Simulation summary

## Ba₂P (space group Fd3̄m), (001) face, film 16.4 angstroms in thickness
DFT-r2SCAN results
average nearest-neighbor distance: 3.156 Å
separation of the film's two opposite outermost atomic planes: 13.61 Å
minimum distance between any two atoms: 3.094 Å

## Zr₄GaSi (space group P4/mcc)
DFT-PBEsol results
frequency of the lowest Γ-point optical mode (negative values denote imaginary frequencies): 113.1 1/cm

## LaSc₂Ga₂ (space group I4/mmm), (100) face, film 4.4 angstroms in thickness
DFT-r2SCAN results
average nearest-neighbor distance: 2.658 Å
separation of the film's two opposite outermost atomic planes: 2.482 Å
minimum distance between any two atoms: 2.464 Å

## BaPtAuAsSb (space group P4/nmm)
rSCAN results
N(E) within ~0.4 eV of EF: 0.323 states/eV per atom